Calculated properties

[DFT-HSE06] wurtzite ZnO in #186, Mn_{Zn} defect, charge 0, spin 5/2, about C3v symmetry, nucleus: Zn with 4 O at 1.97 to 1.98 Å, 3.23 Å from the atom with the most spin, mean of 9 alike (remark: the isotropic part lacks core polarization): principal ⁶⁷Zn hyperfine value (smallest in size) = 0.37 MHz, principal ⁶⁷Zn hyperfine value (middle in size) = 0.54 MHz, principal ⁶⁷Zn hyperfine value (largest in size) = 0.86 MHz
[DFT-r2SCAN] Si2N2O in #36, molybdenum interstitial migration, path: the lowest for long-range travel along one line, charge +2 (remark: a rival form or path lies close; the supercell may bias an open shell's anisotropy; a doubtful electronic state; not checked against measurements): migration barrier at a hydrostatic volume change of -1.5% = 0.467 eV, migration barrier at a hydrostatic volume change of +1.5% = 0.480 eV, migration barrier at -2% biaxial strain in the (001) plane = 0.483 eV, migration barrier at +2% biaxial strain in the (001) plane = 0.443 eV, migration barrier at -1% strain under uniaxial stress along [100] = 0.488 eV, migration barrier at +1% strain under uniaxial stress along [100] = 0.459 eV